Computed values

Task: estimate the r2SCAN+SOC result for Ba2SnGe in Amm2 (+1.5% biaxial strain in the (001) plane).
Answer: DOS near EF (about ±0.2 eV) 0.284 states/eV per atom and mean Fermi speed 3.165 10⁵ m/s

Q: What does PBEsol give for hexagonal Ca₃CuAl₃Si₂ (calcium copper aluminum silicide) in No. 189?
A: The c33 is 140.6 GPa, the c44 is 69.47 GPa, the Poisson's ratio (Voigt–Reuss–Hill average) is 0.178, the isotropic aggregate VP is 6.859 km s⁻¹, the S-wave velocity of the polycrystalline material is 4.295 km s⁻¹ and the Debye temperature from elastic constants is 524.1 K.

Q: What does HSE06 give for rhombohedral Sc₂AgC (scandium silver carbide) in No. 166?
A: The cell volume per atom is 17.4 Å³ per atom.

Q: What does HSE06 give for NbRu3 in R-3m?
A: The computed band gap Eg is 0.00 eV.
Measurements on NbRu3 (phase not stated) find a band gap of 0 eV (a metal, no gap).

Q: What does r2SCAN+SOC give for tetragonal Hf-Cu-Ru-Rh compound Hf₈CuRuRh₂ in No. 139?
A: The heat of formation is -0.48 eV per atom.

Task: estimate the HSE06 result for Pt2Mo-type VNi₂ (+3% uniaxial strain along [001], other dimensions held) (remark: without LO-TO splitting).
Answer: ω_max(Γ) 269 cm⁻¹

Q: What does r2SCAN give for tetragonal SrCuSeF in No. 129 (+1% uniaxial strain along [110])?
A: The frequency of the lowest Γ-point optical mode (negative values denote imaginary frequencies) is 37.40 cm⁻¹.

Q: What does LDA give for MoW5Ru2C2N2 in C2 (remark: doubtful: it includes the strain energy of another functional's geometry)?
A: The heat of formation is -0.11 eV per atom.

Q: What does PBEsol give for monoclinic CsCdClBr₂ in No. 11?
A: The CBM effective mass is 0.38 m_0.

Q: What does HSE06 give for rhombohedral Cu₃TaS₃Se in No. 160 (on the lattice of Cu3VS3Se)?
A: The computed minimum direct band gap is 3.272 eV.

Task: estimate the HSE06 result for tetragonal CoGa₂Se₄ (cobalt gallium selenide) in No. 121 (+1.5% biaxial strain in the (001) plane, other dimensions held).
Answer: average nearest-neighbor distance 2.448 Å, minimum first-shell distance around Se 2.446 Å and d_max from Se to its first coordination shell 2.461 Å

Q: What does PBEsol give for tetragonal ordered In₀.₄Al₀.₆Sb in No. 119?
A: The cell volume per atom is 31.3 Å³ per atom.

Q: What does PET-OMat-S (machine-learned potential) give for SnGeSi in Imm2 (remark: doubtful)?
A: The cell volume per atom is 21.4 Å³ per atom.

Task: estimate the HSEsol+SOC result for orthorhombic Y-Pb compound YPb₂ in No. 63.
Answer: DOS near EF (about ±0.2 eV) 0.482 states/eV per atom

Q: What does PBEsol give for tetragonal Ti₃VCN₃ in No. 99?
A: The frequency of the lowest Γ-point optical mode (negative values denote imaginary frequencies) is 184.2 cm⁻¹.

Task: estimate the DD-RSH-CAM result for tetragonal CaMgSe₂ (calcium magnesium selenide) in No. 123.
Answer: computed band gap Eg 2.34 eV